DFT results

Q: What does a mean-field microkinetic model on rev-vdW-DF2 (worse than guessing on published processes) give for thermal ALD of Ir on Ir(111) from Ir(MeCp)(cod), then chd (doses: 10 Pa for 2 s then 100 Pa for 10 s, with 5 s purges, chd: 1,3-cyclohexadiene, cod: 1,5-cyclooctadiene) (remark: this model missed its lab check; the model has no sink for the precursor's carbon, so any that stays limits growth; no growth of Ir; that may be false, as this functional puts deposition too far uphill)?
A: The net Ir loading per cycle at T = 100 °C is 0.00 atoms/nm² and the net Ir loading per cycle at T = 200 °C is 0.00 atoms/nm².